a-InGaZnO$_{4}$ (6.9 OH/nm²), Si atom (in Cl4HOSi2; bonded to 3 Cl and Si) of the adsorbed product of the step O-Si(SiCl3)Cl2* + H2O → O-Si(SiCl3)Cl(OH)* + HCl (earlier: Si2Cl6 binds at O-H and loses Cl as HCl; SiCl3 = trichlorosilyl), θ = 0.86 nm⁻² by PBEsol ΔSCF on r2SCAN+rVV10 geometries (remark: its lab check passed, but had no case like this; one small patch, and a learned potential made the glass; the surface is metastable, as it has a lower form; the product may have lower forms) → Si 2p3/2 core-level binding energy (CLBE, from the surface's pre-adsorption vacuum level, aligned to one measured peak) 107.58 eV